crystal & space group & theory & result & experimental value \\
\hline
Rb3TaS4 & I-43m & HSE06 & calculated band gap 3.56 eV & - \\
Cl₄Li₂V & Cmmm & PBE & calculated least direct gap 1.64 eV & - \\
KLaS₆Ti₂ & C2/m & r2SCAN & formation energy -1.72 eV/atom & - \\
PdSn4 & Ccce & PBE & magnetic moment 0.00 μB/atom & - \\
CrF₄ & I4₁ & r2SCAN+U & formation energy -2.55 eV/atom & CrF4 (phase not stated): formation enthalpy -298 kcal/mol (298 K) \\
AgCu₆O₈ & Fm3̄m & r2SCAN & density 5.38 g/cm³; cohesive energy 3.83 eV/atom; states at Fermi level 0.474 per eV per atom & - \\
Cd₂GeP₄Si & I4̄ & HSE06 & calculated band gap 2.08 eV & - \\
CoO₄Re & C2/m & r2SCAN+U+rVV10 & largest atomic moment 2.55 μB; magnetisation 0.00 T; lead of parallel spins over the best other order -33 meV per magnetic atom & - \\
In₂Ti & Pbam & r2SCAN & magnetic moment 0.00 μB/atom & - \\
Cl₂IRb & R3̄m & derived from r2SCAN and from the RPA on the volume (on PBEsol's orbitals) & shrinkage by the RPA 3.6 % & - \\
CsNp₂O₇ & Pc & the learned potential PET-OMATPES, at its own relaxed structure and not DFT's & volume in a learned potential, at its own relaxed structure 18.21 Å³ per atom; formation energy in a learned potential, at its own relaxed structures -2.753 eV per atom; energy above rivals in a learned potential, at its own relaxed structures 29 meV per atom & - \\
Be₂C & Fm3̄m & the RPA on formation and cohesion (on PBEsol's orbitals) & formation energy by the RPA -0.36 eV per atom; cohesive energy by the RPA 4.80 eV per atom & formation enthalpy -117.2 kJ/mol (298 K), cohesive energy 5.12 eV per atom (cubic, atomization energy from thermochemical data at 298 K) \\
MgBeH4 & Ama2 & r2SCAN & density 1.04 g/cm³; energy above competing phases 38 meV/atom; cohesive energy 2.62 eV/atom & - \\
CoF₆Rb₃ & Immm & r2SCAN+U & density 3.85 g/cm³ & - \\
Ge₃LaOs₄Ta & I4mm & r2SCAN & density 14.01 g/cm³; cohesive energy 6.55 eV/atom; states at Fermi level 0.41 per eV per atom & - \\
NiScZn & Pnma & PBE & volume 15.7 Å³/atom & - \\